PBEsol run on Ge₂SbPO in Cm, (100) biaxial strain, ε = -2.25% finished: longest P–X distance (X = first-shell neighbor) = 2.369 Å, strain along the (100) plane normal = 1.139 %
r2SCAN run on TaNbAsP in Cm, uniaxially strained by -1.2% along [010] finished: longest P–X distance (X = first-shell neighbor) = 2.572 Å, average Poisson strain = 0.390 %